## InGaZnO4 (R3m) containing 3.1×10²¹ cm⁻³ of Nb_Zn defects (25% of Zn sites), gallium and zinc occupying different crystal layers, neutral dopant superlattice, r2SCAN cell parameters of the undoped host, SOC excluded
TASK on r2SCAN geometries results
remark: not checked against measurements; one dopant per cell can't show mixed charge states
number of conduction-band electrons per donor: 1

## GaAs (F-43m) with Sn on 6.25% of the Ga sites (1.4×10²¹ cm⁻³), periodic array of neutral dopants, at the undoped r2SCAN lattice, no spin-orbit coupling
TASK on r2SCAN geometries results
remark: not checked against measurements
number of conduction-band electrons per donor: 1

## F-substituted ZnO (P63mc, O-site dopant fraction 2.08%, dopant density 8.8×10²⁰ cm⁻³), periodic neutral impurities, r2SCAN lattice of the undoped host, spin-orbit coupling neglected
r2SCAN results
remark: not checked against measurements
number of conduction-band electrons per donor: 1

## ZnO (P63mc) with Sc on 2.78% of the Zn sites (1.2×10²¹ cm⁻³), periodic array of neutral dopants, at the undoped r2SCAN lattice, no spin-orbit coupling
LAK on r2SCAN geometries results
remark: not checked against measurements
number of conduction-band electrons per donor: 1